Calculated properties

| Crystal | Symmetry | Case | Theory | Remark | Result |
|---|---|---|---|---|---|
| thortveitite (scandium pyrosilicate) | - | (110)-oriented surface, 5.0 Å thick film | AM05 | doubtful: it includes the strain energy of another functional's geometry | surface energy 1.04 J/m² |
| Mg₃NP | #62 | (100)-oriented surface, 5.9 Å thick film | LDA | doubtful: it includes the strain energy of another functional's geometry | surface energy 1.27 J/m² |
| EuGe2-type barium silicide | - | (112̄0)-oriented surface, 8.2 Å thick film | GGA-PBE | - | density of states within about 0.2 eV of the Fermi level 0.332 states/eV per atom |
| AgNO₂ (silver(I) nitrite) | #44 | 2D sheet, layer count 3 | PBE+D3(BJ) | - | ionization potential 6.42 eV |
| NbMo2WSe8 | Pmm2 | - | PET-OMAD-S (machine-learned potential) | doubtful: it includes the strain energy of another functional's geometry | energy of mixing from NbMo3Se8 and NbW3Se8 in the Pmm2 structure -0.217 meV/atom |
| Ni3Sn4 | C2/m | (001) surface, 15.3 Å film | GGA-PBE | - | surface energy 0.85 J/m² |
| In4Al4As7Sb | Pm | S substituting for As (site 6 of 7), 1 in 14 | GGA-PBE | - | lattice constant a 8.509 Å; lattice constant b 4.260 Å; lattice constant c 12.03 Å; mean distance from the doped site to its 4 nearest neighbours 2.631 Å; change in volume per atom 0.300 % |
| PtSeTe | #156 | neutral platinum monovacancy (V(Pt)), 27-atom supercell | GGA-PBEsol | - | mean outward shift of the defect site's first shell of neighbours 0.030 Å; largest shift of a host atom 0.114 Å |
| zinc blende gallium monophosphide | #216 | silicon-for-gallium substitution (Si(Ga)), x_Si = 25% | AM05 | doubtful | net spin moment of the cell 0.140 μB; largest spin moment on one atom 0.035 μB |
| beta-bismuth(I) iodide | - | silicon-for-bismuth substitution (Si(Bi)) (3-fold site), 1/12 substitution | rev-vdW-DF2 | doubtful | net spin moment of the cell 0.499 μB; largest spin moment on one atom 0.086 μB |
| TaNbVN3 | P3m1 | - | GGA-PBE | - | density of states within about 0.4 eV of the Fermi level 0.151 states/eV per atom |
| ScGa3O6 | R3 | - | PW91 | - | mean electron effective mass 0.32 electron masses |
| SnSe₂ (stannic selenide) | - | 2D sheet | GGA-PBEsol | - | electron affinity 5.15 eV |
| Co2NiCu2 | Immm | - | MACE-MPA-0 (machine-learned potential) | - | lowest optical phonon at the zone centre (negative if imaginary) 102.7 cm⁻¹ |
| PbGeS₃ | - | 2D sheet | r²SCAN | - | calculated widest gap near the Fermi level 2.629 eV; calculated gap between filled and empty levels 2.629 eV |
| AuGa | Pnma | (100) surface, 15.5 Å film | LDA | doubtful: it includes the strain energy of another functional's geometry | surface energy 1.20 J/m² |